HfNb2Mo3 (space group Cmmm), on the lattice of TiNb2Mo3
functional: DFT-LDA
calculated electronic band gap: 0.00 eV

HfGeO4 (space group I41/a), +2.4% biaxial strain in the (001) plane, other dimensions held
functional: r2SCAN meta-GGA
calculated electronic band gap: 4.62 eV

TiRhNi2 (space group I4/mmm)
functional: r²SCAN+rVV10
DOS near EF (about ±0.2 eV): 0.626 states/eV per atom
average band velocity magnitude at EF: 2.691 10⁵ m/s
spin polarization near EF: -48.57 %
maximum local spin moment: 0.513 μ_B

Hf₄RhZn (space group No. 123)
functional: r2SCAN meta-GGA
intrinsic resistivity at 300 K: 25.4 micro-ohm cm